Computed values

With GGA-PBE, we obtain for Ti3VO8 (P-4m2) (-1.6% uniaxial strain along [001]) a net spin moment of 0.1 μB/atom.